Within r²SCAN ΔSCF on r²SCAN+rVV10 geometries, a C atom (in CHMnO2; bonded to H and 2 O) of the adsorbed product of the step O-Mn(EtCp)* + HCOOH → O-Mn(O2CH)* + EtCpH (earlier: Mn(EtCp)2 binds at O-H and loses EtCp as EtCpH) on α-cristobalite SiO2 (101) with silanol number αOH = 4.9 nm⁻² (single silanols) (coverage = 0.61/nm2) (remark: not checked against measurements; the product may have lower forms; less sure, as electrons probably drifted into a level that the hole pulls down) is found to have a core-level C 1s binding-energy shift (relative to C bonded to H and 2 O in gaseous HCOOH) of -1.40 eV and a final-state (screening) part of the C 1s shift (relative to C bonded to H and 2 O in gaseous HCOOH) of -1.42 eV.